Calculations on Mo2Co3Cu [P-6m2] with r2SCAN yield a ΔHf of 0.31 eV per atom.
Calculations on Ti3Mn [Immm] with HSE06 yield a ΔHf of 0.19 eV per atom.
With r2SCAN, we obtain for Ba2Mg2P2O [I4/mmm] a ΔHf of -1.61 eV per atom.
With PET-MAD-S 1.6+D3(BJ) (machine-learned potential), we obtain for K4H4Te3S [P1] a ΔHf of -0.69 eV per atom.
With HSE06, we obtain for W2GeSi3 [P4/mmm] a ΔHf of -0.24 eV per atom.
With MS1, we obtain for SrCdZn [P4/nmm] (remark: doubtful: it includes the strain energy of another functional's geometry) a ΔHf of -0.23 eV per atom.
Calculations on Sr2ZnO3 [Imm2] with r2SCAN yield a ΔHf of -2.48 eV per atom.
Calculations on ScHfIrCu [F-43m] with r2SCAN yield a ΔHf of -0.69 eV per atom.
With WC, we obtain for TiSi2C3 [P6_3mc] (remark: doubtful: it includes the strain energy of another functional's geometry) a ΔHf of -0.13 eV per atom.
Calculations on GaB3N3As [R3m] with PBEsol yield a ΔHf of -0.32 eV per atom.
Calculations on Nb4WMo [P-3m1] with HSE06 yield a ΔHf of -0.05 eV per atom.
Calculations on Ti2Pt2Cu2InAl [P-4m2] with MACE-MPA-0 (machine-learned potential) yield a ΔHf of -0.59 eV per atom.
Calculations on CdY2O4 [Cmcm] with PBEsol yield a ΔHf of -2.78 eV per atom.
With rev-vdW-DF2, we obtain for HfSn3S6Se2 [C2/m] a ΔHf of -0.68 eV per atom.
Calculations on ScMoSnN [P6_3mc] with WC (remark: doubtful: it includes the strain energy of another functional's geometry) yield a ΔHf of -0.84 eV per atom.
Calculations on Ni2CuSi [I4/mmm] with MS2 (remark: doubtful: it includes the strain energy of another functional's geometry) yield a ΔHf of -0.30 eV per atom.
Calculations on Y3NiAl3Ge2 [P-62m] with AM05 yield a ΔHf of -0.78 eV per atom.
Calculations on Mo2RhIr [Pmmm] with LDA yield a ΔHf of -0.27 eV per atom.
With PBEsol, we obtain for Cd6Se3TeS2 [P31m] a ΔHf of -0.56 eV per atom.
With PBEsol, we obtain for BaSr2Cu [P4mm] a ΔHf of 0.05 eV per atom.
With PBEsol, we obtain for CsRbAgCl7 [I-4m2] a ΔHf of -1.03 eV per atom.
Calculations on Mo3Al [Immm] with r2SCAN+SOC yield a ΔHf of -0.11 eV per atom.
Calculations on Bi3SbS4Br4 [P1] with LDA (remark: doubtful: it includes the strain energy of another functional's geometry) yield a ΔHf of -0.69 eV per atom.
With r2SCAN+rVV10, we obtain for Co3Al2Ge [Cmmm] a ΔHf of -0.38 eV per atom.
Calculations on K2NaH3F6 [C2/m] with r2SCAN+D4 yield a ΔHf of -2.41 eV per atom.
Calculations on Hf2Pd3Ag [P4mm] with LAK yield a ΔHf of -0.56 eV per atom.
With PET-MAD-S 1.6 (machine-learned potential), we obtain for Ca3In2Al [P4/mmm] a ΔHf of -0.44 eV per atom.
With LDA, we obtain for CaMgSn [P4/nmm] a ΔHf of -0.61 eV per atom.
With PBEsol, we obtain for Ag2Au2SnSb [P4mm] a ΔHf of -0.08 eV per atom.
Calculations on Ag2MgSnS3Se [Cm] with r2SCAN yield a ΔHf of -0.65 eV per atom.
With PBEsol, we obtain for tantalum diarsenide [P6_422] a ΔHf of -0.18 eV per atom.
Calculations on Cu2SiSe3 [Imm2] with HSE06 yield a ΔHf of -0.41 eV per atom.